First-principles data

BaLaGa2Ge2 in P-3m1 | PET-OMat-S (machine-learned potential) | GH: 37.58 GPa | Young's modulus (Voigt–Reuss–Hill average): 90.42 GPa | elastic tensor component C11: 104.6 GPa | elastic tensor component C12: 21.91 GPa | elastic tensor component C13: 31.96 GPa | elastic tensor component C33: 77.65 GPa
MgSnP2O8 in C2/m, (100) biaxial strain, ε = -1.5% | r²SCAN+D3(BJ) | mean clamped-ion dielectric constant: 2.894 | long-wavelength index of refraction (isotropic average): 1.701